Simulation summary

crystal  symmetry  system  method  remark  result
tetragonal Li2HOCl  No. 99  2D sheet, 1-layer  TASK  doubtful  ionization potential 9.2 eV
Li2ScInTe4  Fdd2  -  r2SCAN meta-GGA  -  formation energy -1.0 eV per atom
tetragonal Ca9In4  No. 87  (101)-oriented surface, 14.7 Å thick film  DFT-LDA  -  work function 2.6 eV
tetragonal Nb4WSi3  No. 140  (101)-oriented surface, 9.0 Å thick film  DFT (PBEsol)  -  surface energy 2.6 J/m²
orthorhombic Mn6Co5Ni  No. 71  (001)-oriented surface, 6.0 Å thick film  BEEF-vdW  -  calculated band gap 0.0 eV
D022 niobium trialuminide  No. 139  Be at the Al position (site 1 of 2), with 16.7% beryllium  r2SCAN+rVV10  -  density of states within about 0.4 eV of the Fermi level 0.297 states/eV per atom
Cu3AgIn4Te8  Cm  -  r2SCAN meta-GGA  -  density of states within about 0.4 eV of the Fermi level 0.081 states/eV per atom; energy of mixing from AgInTe2 and CuInTe2 in the Pmn21 structure 2.265 meV/atom
TaGaOCl4  C2  sheet, 3 layers  HISS+SOC  -  calculated band gap 3.0 eV
orthorhombic Ta5NbMo6  No. 71  -  vdW-DF3-opt2  doubtful: it includes the strain energy of another functional's geometry  formation energy -0.2 eV per atom
tetragonal LiUN2  No. 141  (001)-oriented surface, 11.0 Å thick film  DFT (PBEsol)  -  calculated band gap 0.0 eV
tetragonal FeIr7  No. 139  -  HSEsol  -  density of states within about 0.4 eV of the Fermi level 0.582 states/eV per atom; largest spin moment on one atom 3.717 μB
rhombohedral Co2Al3  No. 166  (10-11)-oriented surface, 4.7 Å thick film  r2SCAN+rVV10  doubtful: it includes the strain energy of another functional's geometry  surface energy 1.7 J/m²
CuAu-ordered CuInS2  P-4m2  Pt substituting for In, 1 in 8  r2SCAN+D3(BJ)-ATM  doubtful  net spin moment of the cell 1.074 μB; largest spin moment on one atom 0.427 μB
monoclinic Y5Se5S2  No. 12  Te at the S position, substituted fraction x = 1/6  HSE06 hybrid DFT  -  substitution energy 1.5 eV
ScCoNiGe2  I-4m2  -  PBEsol+DMFT  -  largest lasting moment of a d shell in the paramagnet 0.451 μB; largest instantaneous moment of a d shell 1.429 μB
orthorhombic Nb2MoVS8  No. 25  -  rVV10  -  density of states within about 0.4 eV of the Fermi level 0.490 states/eV per atom; spin polarisation near the Fermi level -14.19 %; largest spin moment on one atom 1.012 μB
2H-barium nickel trioxide  No. 194  -  DD-r2SCANH  -  calculated widest gap near the Fermi level 3.607 eV; calculated gap between filled and empty levels 3.607 eV
hexagonal La2Ni3Ge  No. 187  -  PET-OMat-S (machine-learned potential)  -  lowest optical phonon at the zone centre (negative if imaginary) 74.76 cm⁻¹
monoclinic Cd5STe4  No. 12  -  DFT (PBEsol)  -  formation energy -0.3 eV per atom
rhombohedral Ru2CoNi2Al3  No. 160  (11-20)-oriented surface, 4.1 Å thick film  r2SCAN+rVV10  -  density of states within about 0.2 eV of the Fermi level 0.563 states/eV per atom; spin polarisation near the Fermi level -22.24 %; largest spin moment on one atom 2.140 μB
hexagonal Ru3Ni  No. 187  (11-20)-oriented surface, 5.3 Å thick film  DFT (PBEsol)  -  work function 4.5 eV
monoclinic Nb5VCr2  No. 5  -  r2SCAN meta-GGA  -  bulk modulus 189 GPa
monoclinic ZrSnSe4  No. 11  2D sheet, 1-layer  rVV10  -  ionization potential 6.0 eV
rhombohedral Al7P5As2  No. 160  neutral vacancy on the Al sublattice (site 5 of 7), 56-atom host supercell, chemical potentials taken from the elemental phases  DFT-LDA  doubtful: it includes the strain energy of another functional's geometry  formation energy 5.1 eV
tetragonal HfGe2BiO8  No. 119  (100)-oriented surface, 6.8 Å thick film  DFT (PBEsol)  -  work function 6.8 eV
trigonal Ba2Rh  No. 164  -  DFT (PBEsol)  -  bulk modulus 13 GPa
monoclinic AuO  No. 14  (110)-oriented surface, 7.8 Å thick film  DFT-LDA  doubtful: it includes the strain energy of another functional's geometry  surface energy 1.3 J/m²
trigonal SrYPt2P2  No. 164  neutral B interstitial defect, 24 atoms per supercell  DFT-LDA  -  density of states within about 0.4 eV of the Fermi level 0.358 states/eV per atom
cubic K2YO6I  No. 225  (110)-oriented surface, 11.6 Å thick film  HSE06 hybrid DFT  -  surface energy 1.2 J/m²
SnGe8Si3  P3m1  P substituting for Ge (site 1 of 8), 1 in 32  DFT-LDA  doubtful  net spin moment of the cell 0.000 μB; largest spin moment on one atom 0.000 μB
γ-InSe  R3m  Nb substituting for Se (site 1 of 2), 1 in 14  r2SCAN+D3(BJ)  -  net spin moment of the cell 1 μB; largest spin moment on one atom 1.055 μB
tetragonal Ir2CoNiAl4  No. 123  neutral antisite Al on the Ni sublattice, 32 atoms per supercell  HSE06 hybrid DFT  -  density of states within about 0.4 eV of the Fermi level 0.213 states/eV per atom; spin polarisation near the Fermi level 32.05 %; net spin moment of the cell 4.197 μB; largest spin moment on one atom 1.431 μB